First-principles data

With G0W0@r2SCAN + r2SCAN relaxation energies, we obtain for B on O's site in cubic Y2O3 (Ia-3) (remark: an unsure finite-size correction; a charge may not be stable; the host's gap may be too narrow; not converged with the cell's size; not checked against measurements) a (5+/4+) thermodynamic transition level above the valence band edge of 2.77 eV. Calculations on the germanium interstitial (Geᵢ) in diamond cubic Si (charge +1, spin 1/2, about C3v symmetry, nucleus: Si with 4 Si at 2.35 to 2.36 Å, 4.51 Å from the atom with the most spin, mean of 3 alike) with PBEsol on HSE06 geometries (remark: this charge is never the stable one; probably depends on the cell's size; the isotropic part lacks core polarization) yield an isotropic hyperfine interaction with the ²⁹Si nucleus of -56.9 MHz and a silicon-29 dipolar hyperfine coupling constant (A∥ − A_iso)/2 of -0.88 MHz.